Ag6Al (R-3), (0001) surface, 7.0 Å film | DFT-LDA (remark: doubtful) | density of states within about 0.2 eV of the Fermi energy: 0.347 states/eV per atom